[r2SCAN-D4//ωB97X-D3(BJ)] neutral loss of CH2OH on electron ionization of gaseous CF3CH2OH (products: CF3⁺ + CH2OH + 2 e⁻), parent molecule: 2,2,2-trifluoroethanol: thermochemical threshold energy at 0 K = 12.84 eV
[r2SCAN meta-GGA] titanium disilicide (space group Fddd, #70), phosphorus at an interstitial site (P(i)), another low site, P takes a site of Si and pushes that atom out, P next to 3 Si and 4 Ti, host Si displaced off the lattice sites, 0.44 Å from the nearest ideal Si site: vibrational energy ħω of P in the fixed host (lowest of three modes) = 23 meV, vibrational energy ħω of P in the fixed host (middle of three modes) = 36 meV, vibrational energy ħω of P in the fixed host (highest of three modes) = 52 meV
[r2SCAN molecular dynamics] MoS2, recoiling Mo atom, 2H polytype, bonded to 6 S, 150-atom cell at 0 K, at r2SCAN+rVV10's lattice, kicked about 3° off the line of one of its bonds, towards that neighbour, 3° from pointing at a bonded neighbour, 130° from the c axis, on a line that passes 0.1 Å from the S atom 2.4 Å ahead, one trajectory after a recoil of 17.2 eV (remark: an atom ends near the limit at which its site counts as vacant): number of vacant Mo sites left = 1, number of vacant S sites left = 0.00
[HSE06-D3//r2SCAN+rVV10] [AlMe2Cl]2 adsorbed on α-cristobalite SiO2(101) with 4.9 single silanols per nm², associative (non-dissociative) adsorption at 0.61 nm⁻² (remark: the same calculation in r2SCAN+rVV10 missed its lab check; partly dissociated, with a bond stretched by over 18%): adsorption energy (negative if bound) = -1.06 eV
[LC-ωPBE-D3(BJ)/SMD//B3LYP-D4] Si–O bond scission in Si(OH)2F-OSi(OH)3, a molecular model of SiO2, via acidic hydrolysis with H3O⁺ in water, 1 M etchant, 3 more waters treated explicitly, associative channel (remark: this method missed its lab check; probably too high, as the hydronium must stay beside the bond): Gibbs energy of the reactant complex relative to the separated reactants (25 °C) = 26.9 kJ/mol, Gibbs energy of the first transition state relative to the separated reactants (Si-O forms, 25 °C) = 68.5 kJ/mol, Gibbs energy of the first intermediate relative to the separated reactants (adduct, 25 °C) = 59.8 kJ/mol, Gibbs energy of the second intermediate relative to the separated reactants (adduct, 25 °C) = 78.7 kJ/mol, Gibbs energy of the third intermediate relative to the separated reactants (adduct, 25 °C) = 79.0 kJ/mol, Gibbs energy of the product complex relative to the separated reactants (25 °C) = 55.7 kJ/mol
[B3LYP-D4/C-PCM] second transition state in the aqueous cleavage of the Si-O bond of Si(OH)3-OSO2OH (a cluster model of SiO2 in sulfuric acid) by water (helped by H3PO4), 3 further explicit waters, etchant at 1 mol/L, associative path; at this point: Si-O breaks and H transfer: Si-O distance (bond to the leaving group) = 1.950 Å, magnitude of the imaginary frequency = 442 cm-1
[transition-state theory on rev-vdW-DF2//r2SCAN+rVV10] (0001)-oriented GaN with an otherwise H-terminated surface and one Si in place of the nearest top atom of the same kind that is not bound to the reacting site, reaction NH2* + H* → NH3(g) (recombinative desorption) at two neighbouring top atoms (Ga-NH2 and Ga-H), H on 3 of every 4 surface atoms, 1.05 nm² slab cell (remark: r2SCAN+rVV10 missed its lab check on barriers; a higher saddle may lie on the way; the products lie above the transition state; the surface rearranged as it relaxed): log10 of the rate constant of crossing the barrier in s⁻¹ (700 °C) = 5.9, log10 of the rate constant of crossing the barrier in s⁻¹ (900 °C) = 7.3, log10 of the rate constant of crossing the barrier in s⁻¹ (1100 °C) = 8.3
[r2SCAN on HSE06 geometries] β-silicon nitride, yttrium-for-silicon substitution (Y(Si)), +1 charge state, spin-1, near-Cs symmetry: net spin on all the N atoms = 2.00 electrons, net spin on all the Si atoms = 0.00 electrons, net spin on all the Y atoms = 0.00 electrons
[HISS] wurtzite aluminum nitride (space group P6_3mc, #186), germanium-for-aluminum substitution (Ge(Al)), spin magnetic moments of 1 and 0 μB in charge states 0 and -1, respectively (remark: one charge is never the lowest (negative U); such values missed their lab check): relaxation energy (charge 0, from the geometry of charge -1) = 1.46 eV, relaxation energy (charge -1, from the geometry of charge 0) = 2.02 eV
[RPBE//rev-vdW-DF2] MoOI(a) → MoI(a) + O(a) on the Mo(111) facet (remark: this method puts whole depositions too far uphill): reaction energy (each species adsorbed separately) = 0.49 eV
[DD-PBE0 on HSE06 geometries] monoclinic hafnium oxide (space group P2_1/c, #14), cobalt-for-hafnium substitution (Co(Hf)), charge +1, spin 1, about C1 symmetry, nucleus: Hf with 7 O at 2.03 to 2.37 Å, 4.1 Å from the atom with the most spin (remark: a lower, rearranged state exists; the ground state is unsure): net spin on the atom (in its Voronoi cell) = -0.008 electrons
[rev-vdW-DF2] atomic N adsorbed on N-terminated ε-TaN(10-11): net Bader charge on the adsorbate = -1.40 e, work function change on adsorption (one adsorbate per 1.12 nm²) = 0.20 eV, highest harmonic wavenumber of the adsorbate = 594 cm-1
[r2SCAN+rVV10 on rescaled rev-vdW-DF2 geometries] interstitially dissolved H in the subsurface region of NiAl(110) terminated by Al and Ni, hydrogen overlayer of 10.0 atoms/nm² (7 per cell), most loosely bound atom at its most stable interstitial site 2.15–4.3 Å deep, others left adsorbed (remark: the same calculation in rev-vdW-DF2 missed its lab check on pure metals): energy relative to H on the surface = 0.67 eV
[ωB97M-V//r2SCAN+rVV10 with a CCSD(T) cluster correction] Si0.5Ge0.5(100)-(2×1) slab with every dimer atom bonded to a single F, etch step (*Ge)(*Si)SiF2 + HF(g) → (*Si)SiF3 + *GeH (HF breaking the Si-Ge back bond; once the site has reacted with 1 F2), site with one Si initially bonded to two F (1.59, 1.59 Å), one Si (2.34 Å) and one Ge (2.38 Å), cell area 1.22 nm² (remark: not checked against measurements; one random arrangement of the alloy): adsorption energy before reaction (negative if bound) = -0.46 eV, reaction energy (from the separated reactants to the product) = -1.06 eV
[r2SCAN meta-GGA] the a fault with a vector of about [0.43 -0.36 0.5], which began as the Al-rich antiphase boundary on (2 1 0) with displacement vector 1/2[1 -1 1] in CsCl-type IrAl (remark: it slid to another displacement vector as it relaxed): radius of the largest interstitial hole, to the nearest nucleus = 1.77 Å
[r2SCAN+rVV10] hydrogen-containing amorphous carbon (36 at.% H, cell formula C96H54), reaction C=C + H2O → C(OH)-CH of one molecule with one C=C bond, at one 1.34 Å bond picked for a low transition state, with the attacked C bonded to 3 C, and the double bond's other C to 1 H and 2 C at angles of 116° and 128° to the bond, in the product (remark: the glass is a bond-switching model): distance from the attacked C to the double bond's other C = 1.55 Å, distance from the attacked C to the molecule's O = 1.46 Å, distance from the molecule's O to the transferred H = 2.22 Å, distance from the double bond's other C to the transferred H = 1.10 Å
[r2SCAN+rVV10] clean Ru(0001) surface, reaction SiMe3(NHSiMe3) → SiMe3* + NHSiMe3* (SiMe3(NHSiMe3) = hexamethyldisilazane), lateral cell area: 1.01 nm² (remark: this method missed its lab check on barriers; from a constrained structure, not a true saddle): activation barrier (from the adsorbed state) = 0.29 eV, transition-state energy (relative to the separated reactants) = -0.77 eV
[rev-vdW-DF2] AlCl2* on Rh(111) (remark: some starts fell apart, so it may be short-lived): net Bader charge on the adsorbate = 0.67 e, work function change on adsorption (one adsorbate per 1.01 nm²) = 0.39 eV, highest harmonic wavenumber of the adsorbate = 531 cm-1
[rev-vdW-DF2] Co adlayer on the mixed Al/Co-terminated CoAl(110) surface, simulation cell of 0.91 nm² in the surface plane (remark: at best metastable in rev-vdW-DF2; lies above a mixture of thinner and denser layers in rev-vdW-DF2): work function (18.6 per nm²) = 5.35 eV, mean Bader charge per adsorbate (18.6 per nm²) = -0.23 e
[binary-encounter-Bethe (BEB) theory on Hartree-Fock orbitals with an ωB97M-V threshold] gaseous Mg(NEt2)(OH), name: (diethylamido)(hydroxo)magnesium (remark: not checked against measurements): electron-impact ionization rate coefficient (Maxwellian electrons, kT = 2 eV) = 7.5e-16 m³/s, electron-impact ionization rate coefficient (Maxwellian electrons, kT = 3 eV) = 4.5e-15 m³/s, electron-impact ionization rate coefficient (Maxwellian electrons, kT = 5 eV) = 2.5e-14 m³/s, electron-impact ionization rate coefficient (Maxwellian electrons, kT = 10 eV) = 1.2e-13 m³/s
[PBEsol on HSE06 geometries] monoclinic ZrO2 (space group P21/c), Fe on Zr's site, charge 0, spin 2, about C1 symmetry, nucleus: Zr with 7 O at 2.04 to 2.27 Å, 3.15 Å from the atom with the most spin (remark: the ground state is unsure): net spin on the atom (in its Voronoi cell) = 0.004 electrons
[PBEsol + defect scattering theory] Ni2Al3 (space group P-3m1, #164), nickel-site vacancy (V(Ni)) (remark: not checked against measurements): residual resistivity in the dilute limit (averaged over directions) = 10.3 μΩ cm per at.%
[CCSD(T)//PBE0-D3(BJ)] gas-phase reaction AlCl2(NiPr2) → AlHCl2 + iPrN=CMe2 (remark: not checked against measurements; the saddle lies below the separated products): activation enthalpy at 298 K (one step) = 129.3 kJ/mol
[PBEsol ΔSCF on HSE06 geometries] SiO2 film on the Si(001) substrate in model 2, Si atom (bonded to 1 O at 1.65 Å and 3 Si at 2.32 to 2.39 Å; 1.7 Å from the defect's centre; 1.2 Å into the Si from the interface) at an O vacancy with added H (charge 0; spin moment 1 μB; 1.1 Å into the Si from the interface) in a stack (remark: atoms' shifts narrowly missed their lab check; one small model of the interface; the mean of any spin-split line; the passivant doesn't stay bonded at the defect; the frozen core made Si's shifts 12% too large in test molecules): core-level Si 2p binding-energy shift (relative to the mean line inside the Si without the defect) = 0.80 eV